Calculated properties

TiV6O8 in I-42m was studied in r2SCAN+U, where its bulk modulus B equals 150 GPa.
ZnGa2SnN4 in I-42m (temperature: 300) was studied in Boltzmann equation in r2SCAN, where its isotropic average of the lattice thermal conductivity at room temperature at the r2SCAN level equals 75.8 W/m-K, its worst-direction phonon thermal conductivity k_ph at room temperature (Boltzmann transport, r2SCAN) equals 74.33 W/m-K, its ratio of largest to smallest principal lattice thermal conductivity at room temperature from the phonon Boltzmann equation at the r²SCAN level equals 1.03, its r2SCAN Boltzmann-equation mean phonon linewidth relative to frequency at room temperature equals 0.29 % and its wave-like tunneling fraction of the lattice thermal conductivity at room temperature from the Boltzmann transport equation with r2SCAN equals 0.15 %.